Simulation summary

HSE06 on r²SCAN geometries gives an H atom (neighbours Ga at 1.62 Å (which has 3 O), In at 1.98 Å (5 O); nearest O at 2.77 and 2.77 Å) at an O vacancy holding one H (charge +1; as H on metal; the missing O was bonded to 1 In and 2 Ga; nearest metals Ga at 1.8 Å, In at 1.9 Å, Ga at 2.8 Å, Ga at 3.3 Å and Ga at 3.4 Å) in amorphous In-Ga-Zn oxide (In:Ga:Zn = 2:3:1) (remark: such values missed their lab check, which had only other elements; a learned potential made the glass) a ²H quadrupole coupling C_Q (eQV_zz/h) of 0.079 MHz and an asymmetry parameter η of the electric field gradient tensor of 0.21. DD-r²SCAN gives a F_Te center in CdTe (net spin 1 μB at charge 0 and 0 μB at charge -1) (remark: one charge is never the lowest (negative U); it has rearranged away from the named sites; one vibration describes it poorly; such values missed their lab check) a Huang–Rhys factor on the q = 0 potential energy surface, starting from the q = -1 structure of 76, an effective mode energy in charge state 0, one-dimensional 0/-1 configuration coordinate of 7 meV, a Huang–Rhys factor on the q = -1 potential energy surface, starting from the q = 0 structure of 58, an effective mode energy in charge state -1, one-dimensional 0/-1 configuration coordinate of 12 meV and a free-to-bound emission linewidth at 0 K (hole capture in charge state -1) of 0.14 eV. rev-vdW-DF2//r²SCAN+rVV10 predicts that the etch step (*Si)2(*SiH)Si• + PF5(g) → (*Si)2(*SiH)SiF + PF4(g) (the dangling bond taking F from PF5) on H-terminated Si(100)-(2×1) (one H per dimer atom) (1.18 nm² cell) (remark: not checked against measurements) has an initial-state adsorption energy E_ad (negative for binding) of -0.46 eV. r²SCAN predicts that interphase-boundary diffusion of Ta along coincidence-matched Ru(0001)/N-terminated TiN(111) (matched at 16:13 surface cells, rotated by 13.9°, TiN strained by 0.3% and 0.3%) (remark: this method missed its lab check; an idealized interface) has a total activation energy for diffusion along [2-1-10] of 3.54 eV, a total activation energy for diffusion along [01-10] of 3.54 eV, an activation energy in the easiest direction minus the bulk value of -1.55 eV and a Q_gb − Q_v + E_seg (minimum over directions, E_seg < 0 for segregation) of -3.35 eV.